Simulation summary

crystal	symmetry	case	theory	remark	result
potassium bismuth selenide KBiSe2	R3m	-	r²SCAN	-	hole mass (harmonic mean over directions) 1.260 m_e
Hf-Mn-Pt compound HfMnPt2	I4/mmm	-	AM05	-	net magnetic moment 0.9 μB/atom
MgZrIrTl	F-43m	-	LDA	doubtful	mean electronic relative permittivity 22.20; long-wavelength refractive index (mean over directions) 4.711
TiVTaC3	Imm2	-	SevenNet-l3i5 (machine-learned potential)	-	volume 10 Å³/atom
sodium lanthanum ruthenium hydride NaLaRuH6	F-43m	-	r²SCAN	-	volume 11 Å³/atom
magnesium cadmium selenide MgCdSe2	P4/mmm	-	BEEF-vdW	-	density of states within about 0.2 eV of the Fermi level 0.170 states/eV per atom; mean Fermi velocity 2.860 10⁵ m/s
Cs2Cu2Cl2IBr	Amm2	+4.5% uniaxial strain along [001], other dimensions held	HSE	-	lowest optical phonon at the zone centre (negative if imaginary) 34.96 cm⁻¹
hafnium zirconium sulfide HfZrS4	P2/m	-2.4% biaxial strain in the (001) plane	vdW-DF-C09	-	calculated band gap 0.6 eV
rubidium cobalt selenide RbCoSe2	I-4m2	-	HISS	-	density of states within about 0.2 eV of the Fermi level 0.374 states/eV per atom
Ba2Al	I4/mmm	-	LDA	doubtful: it relaxed to a cell whose proportions differ from the given one's by over 8%	lowest optical phonon at the zone centre (negative if imaginary) 74.95 cm⁻¹
TiCu2Al	P4mm	-	GGA-PBEsol	-	density of states within about 0.2 eV of the Fermi level 0.616 states/eV per atom; mean Fermi velocity 3.621 10⁵ m/s; shear modulus (Hill average) 46.74 GPa; Young's modulus (Hill average) 126.1 GPa; elastic constant C11 165.1 GPa; elastic constant C12 125.5 GPa
Al-Pd-Zn compound Al2Pd3Zn	P4/mmm	on the lattice of Mg2Pd3Zn	GGA-PBEsol	-	lowest optical phonon at the zone centre (negative if imaginary) 70.89 cm⁻¹
copper indium antimonide Cu6InSb	P-6m2	-	PET-OMat-S (machine-learned potential)	-	lowest optical phonon at the zone centre (negative if imaginary) 87.76 cm⁻¹
zirconium tungsten titanium silicide ZrWTi2Si4	Pm	-	GGA-PBEsol	-	density of states within about 0.2 eV of the Fermi level 0.571 states/eV per atom; shear modulus (Hill average) 97.01 GPa; Young's modulus (Hill average) 245.5 GPa; Poisson's ratio (Hill average) 0.265; longitudinal speed of sound in a polycrystal 6.739 km/s; transverse speed of sound in a polycrystal 3.810 km/s
lanthanum palladium phosphide LaPdP	P-6m2	-	PET-OMAD-S (machine-learned potential)	-	shear modulus (Hill average) 44.09 GPa; Young's modulus (Hill average) 116.3 GPa; elastic constant C11 192.9 GPa; elastic constant C12 92.51 GPa; elastic constant C13 72.39 GPa; elastic constant C33 129.6 GPa
Hf2BC	Amm2	-	PET-MAD-S 1.6 (machine-learned potential)	-	shear modulus (Hill average) 146.9 GPa; Young's modulus (Hill average) 356.3 GPa; Poisson's ratio (Hill average) 0.213; longitudinal speed of sound in a polycrystal 5.529 km/s; transverse speed of sound in a polycrystal 3.340 km/s; elastic Debye temperature 480.5 K
strontium copper fluoride SrCuF4	I4/mcm	-	PBEsol+SOC	-	calculated band gap 1.0 eV
Mg-Hf-Bi compound MgHfBi	P4/nmm	-	GGA-PBEsol	-	elastic constant C33 135.9 GPa; elastic constant C44 24.66 GPa; Poisson's ratio (Hill average) 0.281; longitudinal speed of sound in a polycrystal 3.466 km/s; transverse speed of sound in a polycrystal 1.911 km/s; elastic Debye temperature 221.6 K
Ti-Nb-Mo-Zn compound TiNbMoZn	P4mm	-1% uniaxial strain along [001]	r²SCAN	-	volume 16 Å³/atom
Sr-Cu-Au compound Sr4CuAu	P4/mmm	-	GGA-PBEsol	without LO-TO splitting	highest zone-center phonon frequency 126 cm-1
cadmium zinc scandium oxide CdZnSc4O8	F-43m	-	LDA	-	mean electron effective mass 0.39 m_e
GeSiC2	P-4m2	at 4 GPa	DD-r2SCANH	-	calculated smallest direct gap 2.926 eV
ZnSc2GeN4	I-4	-	vdW-DF3-opt1	-	mean electron effective mass 1.21 m_e
beta1-Cu3Al	Fm-3m	+1% uniaxial strain along [001]	GGA-PBEsol	-	density of states within about 0.2 eV of the Fermi level 0.266 states/eV per atom; mean Fermi velocity 11.76 10⁵ m/s
BaW2S6	C2/m	-	LDA	doubtful: it includes the strain energy of another functional's geometry	formation energy -1.0 eV/atom
1T-NbSe2	P-3m1	+0.75% uniaxial strain along [1-100]	vdW-DF-cx	-	lowest optical phonon at the zone centre (negative if imaginary) 144.9 cm⁻¹
BaLaNO	R3m	-	HSE	-	volume 20 Å³/atom
SnB2O3Cl2	P31m	-	HSE	-	mean electron effective mass 0.70 m_e
tetragonal germanium(IV) oxide	-	-	PET-OMat-S+D3(BJ) (machine-learned potential)	-	lowest optical phonon at the zone centre (negative if imaginary) 115.3 cm⁻¹
cesium rubidium sodium phosphide CsRbNaP	P63mc	-	HSE	-	highest zone-centre vibration of the computed cell 177.7 cm⁻¹
Cd2STe	R3m	-	PET-OMAD-S (machine-learned potential)	without LO-TO splitting	highest zone-center phonon frequency 283 cm-1
Sn2ZrSiO6	R3	-	r2SCAN+rVV10	-	volume 15 Å³/atom